Calculated properties

polar orthorhombic hafnia (Pca21), Zr-Sc pair (Zr_Hf–Sc_Hf), charge 0, spin 1/2, about C1 symmetry, nucleus: O with 1 Zr at 2.02 Å, 1 Hf at 2.10 Å and 1 Sc at 2.16 Å, 2.69 Å from the atom with the most spin | hybrid DFT (HSE06) (remark: the electron may be partly the host's own) | Fermi contact hyperfine coupling a_iso of ¹⁷O -5.06 MHz | ¹⁷O dipolar hyperfine coupling T (A∥ = a_iso + 2T) -6.12 MHz | ¹⁷O quadrupole coupling constant -0.93 MHz | η_EFG 0.87 | N↑ − N↓ in the atom's Voronoi cell 0.033 electrons | site-projected net spin of s character (PAW sphere) 0.001 electrons
amorphous In-Ga-Zn-O (In:Ga:Zn = 1:1:4), O atom (bonded to 1 Ga and 2 Zn; to 1 Ga and 3 Zn without the defect; 3.80 Å from the defect) at interstitial H (charge -1; as a hydroxyl; nearest metals Zn at 2.5 Å, Zn at 2.5 Å, In at 2.7 Å, Zn at 2.7 Å and Zn at 2.8 Å) | DFT (r2SCAN) (remark: not checked against measurements; a learned potential made the glass; metals trap two of the electrons, and in HSE06 such forms are almost never as stable as charge +1; includes a lasting rearrangement of the glass; without the cell's charged background, about 0.2 eV higher per unit of positive charge; with the core hole its sign may differ) | initial-state chemical shift of the O 1s binding energy from its mean in the defect-free film -0.47 eV | change in the atom's initial-state O 1s binding energy on introducing the defect -0.74 eV
clean Si(111)-(2×2) adatom surface, band of the Si-B stretch of BH3 bonded to Si (one mode per cell) at the reacting site after the step B2H6(g) → BH3* + BH3(g) (at an adatom and the nearest rest atom (bare Si and bare Si)), 1.5 nm² cell | r2SCAN+rVV10 (remark: not checked against measurements; the product may have lower forms) | IR band intensity per simulation cell (electric field along the surface normal) 2.5 km/mol
4H-silicon carbide, O-Si pair (O_i–Si_C), 4H polytype, charge -1, spin 1/2, on the hexagonal site of C, about Cs symmetry, nucleus: Si with 1 O at 1.82 Å, 3 C at 1.89 to 1.90 Å and 1 Si at 2.24 Å, 2.24 Å from the atom with the most spin | DD-PBE0 on HSE06 geometries (remark: this charge is never the stable one; the isotropic part lacks core polarization) | isotropic hyperfine constant a(²⁹Si) -60.8 MHz | b(²⁹Si) (A∥ = a + 2b) -21.3 MHz
A-lanthana, C atom occupying an O lattice site (C_O), net spin 0 μB at charge +4 and 1 μB at charge +3, in a metastable form at charge +3 | HISS (remark: it has rearranged away from the named sites; one charge is never the lowest (negative U); the host also self-traps holes; such barriers missed their lab check, and real ones can be far lower) | hole capture barrier E_b (classical, CCD, initial charge state q = +3) 0.70 eV | Marcus barrier height for hole trapping at the defect with charge +3 0.93 eV
clean β-Si3N4(0001) surface, Cl atom (bonded to Si, and to Si of the surface; Cl-Si 2.34 Å, Cl-surface Si 2.24 Å) of intact adsorbed SiHCl3, coverage 0.67 per nm² | HSE06 ΔSCF on r2SCAN+rVV10 geometries (remark: not checked against measurements; the surface is metastable, as it has a lower form; at best metastable, as a reacted form is lower) | Cl 2p3/2 core-electron binding energy shift (ΔCEBE) relative to Cl bound to Si in an isolated SiHCl3 molecule -0.63 eV
oxygen-vacancy–nitrogen complex near the interface of an amorphous ZrO2 film on amorphous SiO2, 0.3 Å into the amorphous ZrO2 from interface 1 | hybrid DFT (HSE06) (remark: one site in one model; this method missed its lab check) | Fermi-contact term A_iso for N-14, atom of highest spin density, q = +4 31.1 MHz
the second intermediate in the aqueous cleavage of the Si-O bond of SiF-O at a corner of the cage Si4O6, whose other corners bear H (a cluster model of SiO2) by water (helped by H3PO4), 3 further explicit waters, etchant at 1 mol/L, associative path; at this point: adduct | B3LYP-D4/C-PCM | Si–O(leaving group) distance 1.838 Å
rhombohedral (R3m) InGaZnO4 in which 4% of the In is replaced by W ([W] = 4.9×10²⁰ cm⁻³), crystal with Ga and Zn in separate layers, periodic array of neutral dopants, at the undoped r2SCAN lattice, site symmetry 3m, no spin-orbit coupling | DFT (r2SCAN) (remark: the same calculation in HSE06 missed its lab check; dopant states pin the Fermi level, so the carrier count is an estimate) | free-carrier optical mass for light polarised along c (rigid-band host, equal electron concentration) 0.330 mₑ | optical effective mass normal to c of the undoped host at the same electron density in the rigid-band approximation 0.332 mₑ
F-43m AlSb containing 2.7×10²⁰ cm⁻³ of Be_Al defects (1.56% of Al sites), periodic array of neutral dopants, at the undoped r2SCAN+rVV10 lattice, no spin-orbit coupling | LAK on r2SCAN geometries (remark: not checked against measurements) | relative band velocity at E_F (doped/undoped, with the dopant-array band-folding correction) 0.99 | unfolded spectral weight at the Fermi wave vector k_F 98 % | beryllium admixture in the band at the Fermi energy 0.6 % | site-projected band weight at the Fermi surface (replaced atom, before doping) 0.2 %
bare Mo(110), O atom (bonded to S, and to 2 Mo of the surface; one of 2 alike) of intact adsorbed SO2, coverage 0.89 per nm² | PBEsol ΔSCF on r2SCAN+rVV10 geometries (remark: not checked against measurements; at best metastable, as a reacted form is lower) | O 1s binding energy shift relative to O bonded to S in gas-phase SO2 (work function of the adsorbate-free surface added) -4.02 eV
InGaZnO4 quenched into the amorphous state at 3 K ps⁻¹, O atom (neighbours Ga at 1.82 Å (which has 4 O), Ga at 1.83 Å (4 O), Zn at 2.00 Å (4 O)), defect-free, quenched sample 7, 1 eV broadening, energy scale calibrated to ZnO's measured peak | r2SCAN with half a core hole (remark: such values missed their lab check; a learned potential made the glass) | O K-edge absorption threshold (taken at a cross-section of 0.25 Mb) 532.62 eV | centre of gravity of the oxygen K-edge X-ray absorption spectrum over 528–548 eV 539.36 eV | 1st peak energy in O K-XANES (of 2 peaks) 535.6 eV | E_peak (O K-edge XAS, 2nd of 2 peaks) 537.9 eV
a regular Si-Si bond with added H and F near the interface of nitrided SiO2 on Si(001), 1.2 Å into the Si from interface 1 | DFT (r2SCAN) (remark: one site in one model; not checked against measurements) | binding energy of H and F relative to the free atoms (positive = bound), charge 0 in initial and final configurations 7.15 eV | binding energy (positive if bound) relative to a free H atom and a free F atom (Fermi level at the VBM of Si) 7.15 eV | binding energy (positive if bound) relative to a free H atom and a free F atom (Fermi level at mid-gap of Si) 7.15 eV | binding energy (positive if bound) relative to a free H atom and a free F atom (Fermi level at the CBM of Si) 7.15 eV
surface reaction CH3OH* → CH3O* + H* over Ru(10-15) at a Me-amd coverage of 2.4 per nm², 1.69 nm² cell, Me-amd: N,N'-dimethylacetamidinate | harmonic transition-state theory on RPBE//rev-vdW-DF2 | log10 of the reverse reaction rate per site in s⁻¹ at unit coverages and 300 °C 8.8
C (carbon) (Fd-3m), B-B pair (B_C–B_C), charge -1, spin 1/2, about D3d symmetry, nucleus: C with 3 C at 1.53 to 1.54 Å and 1 B at 1.56 Å, 1.56 Å from the atom with the most spin, mean of 6 alike | hybrid DFT (HSE06) | isotropic ¹³C hyperfine coupling constant 2.16 MHz | ¹³C anisotropic hyperfine parameter b (A∥ = a + 2b) 3.13 MHz | N↑ − N↓ in the atom's Voronoi cell 0.018 electrons | integrated p spin density inside the atomic PAW sphere 0.008 electrons
bare CaO(100), reaction Ca* + Ga(CH3)3(g) → [1 Ga in Ca's place, with 1 CH3 adsorbed]* + Ca(CH3)2(g) at a top Ca atom (originally bonded to 5 O), 1.37 nm² cell | RPBE//r2SCAN+rVV10 (remark: not checked against measurements) | energy of reaction for the conversion 4.22 eV
clean InP(001)-2×4 mixed-dimer model, reaction NH3(g) → NH2* + H* (dissociative adsorption; NH2 goes to the In atom and H to the P atom) at the two atoms of one dimer (bare In and bare P), 2.77 nm² cell | r2SCAN+rVV10 | change in zero-point energy from the adsorbed initial state to the transition state -0.19 eV | ZPE(TS) − ZPE(separated reactants) -0.10 eV | zero-point energy correction to the adsorption energy before reaction 0.09 eV | zero-point correction to the energy of reaction, from isolated reactants to the product -0.06 eV
bare WC(0001), ending in W, ordered monolayer of the amine C18H39N (R-NH2 → RNH2*, R = octadecyl) | optB88-vdW on rev-vdW-DF2 geometries (remark: not checked against measurements; a small difference, which magnifies errors) | differential reaction energy per molecule from 3.90 to 4.55 molecules/nm² (negative = favorable) -2.9 eV | differential reaction energy per molecule from 4.55 to 5.47 molecules/nm² (negative = favorable) -2.7 eV
α-quartz germania (P3121), Hf atom occupying a Ge lattice site (Hf_Ge), charge 0, atom: Ge with 4 O at 1.73 to 1.76 Å, 3.3 Å from the defect | DFT (r2SCAN) | net Bader charge on Ge in the ground state 2.51 e | change in Ge Bader charge relative to the perfect crystal -0.01 e
polar orthorhombic (Pca21) ZrO2 with Ho on 6.25% of the cation sites and compensating vacancies on 1.56% of the O sites, stress-free, one quasi-random Zr30Ho2O63 cell | r2SCAN+rVV10 | ECN of Ho 6.4 | mean bond distance of Ho to its bonded neighbours 2.262 Å | ECN of Zr 6.6 | mean bond distance of Zr to its bonded neighbours 2.144 Å | ECN of O 3.4 | mean bond distance of O to its bonded neighbours 2.148 Å
O vacancy near the HfO2/SiO2/Si0.5Ge0.5(001) interface (Si0.5Ge0.5 strained to Si), 0.3 Å into the Si0.5Ge0.5 from interface 1, the upper (001) face of Si0.5Ge0.5 against SiO2, total charge 0, reaction: Si-Si + H2O → Si-OH + H-Si | HISS (remark: one path at one site in one model; the molecule starts bonded to another atom; not checked against measurements) | energy of the initial state with respect to the neutral site plus free H2O -1.57 eV
monoclinic zirconium dioxide (P21/c), As atom occupying an O lattice site (As_O), threefold O site, charge +5, As relaxed off the site, like an interstitial beside a vacancy, no free-carrier scattering, 1e20 defects/cm³, averaged over directions | HSE06 (partly with r2SCAN force constants) + T-matrix and Boltzmann transport (remark: the same calculation in r2SCAN missed its lab check on dopants that give free carriers; the host's anharmonic force constants fit less well than usual) | lattice thermal conductivity κ_L at 300 K in the mass-only approximation for defect scattering 9.88 W/m-K
reaction Si(OH)3-SiH2F + HF (Si-Si cleavage, aqueous, Si cluster model), 3 further explicit waters, etchant at 1 mol/L, associative path | DLPNO-CCSD(T)/CBS//B3LYP-D4 plus ωB97M-V/SMD solvation (remark: this method missed its lab check) | maximum Gibbs energy rise from the reactants or any minimum to a later transition state at 25 °C 88.5 kJ mol⁻¹ | per-bond log10 TST rate (rate in s⁻¹) for 1 M etchant at T = 25 °C -2.7
NiAl (nickel monoaluminide) (Pm-3m), vanadium diffusion via vacancies, on Al's site, paired with a vacancy of Al | DFT (r2SCAN) (remark: this method missed its lab check) | activation energy for diffusion with a frozen-in vacancy concentration 2.03 eV
polar Pca2₁ HfO2 with cation-site fractions of 6.25% Ba and 12.5% Nb, stress-free, one quasi-random Hf26Nb4Ba2O64 cell | hybrid DFT (HSE06) (remark: not checked against measurements) | VRH bulk modulus 148 GPa | polycrystalline shear modulus in the Hill approximation 92 GPa
amorphous In-Zn mixed oxide with a molar In-to-Zn ratio of 1:5, O atom (bonded to 1 In and 3 Zn; 3.74 Å from the defect) at an O vacancy holding one H (charge -1; as H on metal; the missing O was bonded to 1 In and 3 Zn; nearest metals Zn at 1.7 Å, Zn at 1.9 Å, In at 2.1 Å, Zn at 2.6 Å and Zn at 2.9 Å) | DFT (r2SCAN) (remark: such values missed their lab check; a learned potential made the glass; it may ionize in a larger cell; metals trap two of the electrons, and in HSE06 such forms are almost never as stable as charge +1) | ¹⁷O C_Q 2.09 MHz | quadrupolar asymmetry 0.89
Pt3Ge2 (Cmcm) | DFT (PBEsol) (remark: not checked against measurements; the lattice has imaginary phonons at 295 K in one or more functionals) | combined area of the spin-up and spin-down Fermi surfaces 23.6 Å⁻² | Fermi velocity averaged over the Fermi surface 7.09 ×10⁵ m/s | electronic density of states at the Fermi energy, N(E_F) 0.369 states/(eV atom)
acetylacetone (enol) adsorbed on GaN(0001), with H on three in four of the top Ga atoms, coverage 0.95 per nm², intact | r2SCAN+rVV10 (remark: the slab has an unscreened polarization field; at best metastable, as a reacted form is lower in r2SCAN+rVV10; a bond of the surface opens) | adsorbate charge state from Bader charge analysis (net charge, electron gain negative) 0.01 e | adsorption-induced vacuum level shift -2.00 eV
TiSi2 (Fddd), free-standing 1.24 nm thick (010) film, with a the shortest axis and c the longest, 18 atomic layers, both faces Si-terminated and cut 0.72 Å above the next Ti layer, with 4.9 N atoms/nm² adsorbed in an ordered layer on the top face | PBEsol on rescaled r2SCAN geometries (remark: not checked against measurements; partly reconstructed from the ideal cut) | adsorption energy per N atom relative to ½ N2 (negative = bound, no ZPE) -0.52 eV
bixbyite In2O3 (Ia-3), Ti on In's site next to interstitial O, charge +2, spin 1/2, on the In site with 6 O at a mean 2.19 Å, about C1 symmetry, nucleus: In with 6 O at 2.09 to 2.27 Å, 2.27 Å from the atom with the most spin | PBEsol on HSE06 geometries | ¹¹⁵In nuclear quadrupole coupling constant 238 MHz | N↑ − N↓ in the atom's Voronoi cell -0.002 electrons
reaction SiH3Cl* → SiH2Cl* + H* on Si-terminated MnP-type RhSi(011) (axes b < a < c) precovered with 4.4 CH2CHCH2 per nm², 1.58 nm² cell | harmonic transition-state theory on rev-vdW-DF2 (remark: this method missed its lab check on clean surfaces' barriers; an adsorbed state may be short-lived; the layer rearranges into a higher form than its reference, and a lower one may exist; DFT didn't follow the whole path) | log10 of the forward rate coefficient in s⁻¹ at 200 °C 3.3 | log10 of the forward rate coefficient in s⁻¹ at 300 °C 4.7 | log10 of the forward rate coefficient in s⁻¹ at 400 °C 5.7
the reaction Rh(acac)(CO)2* → Rh(CH3C(O)CHC(CH2)O)(CO)2* + H* on Rh(111) precovered with 7.6 CO per nm², 1.57 nm² cell, acac: acetylacetonate | RPBE//rev-vdW-DF2 (remark: the barrier may be far too high, as the path may not begin at the reactant's lowest pose) | E_TS relative to the gas-phase reactant 2.61 eV | change in apparent activation energy relative to the clean surface, both measured from the gas phase 2.86 eV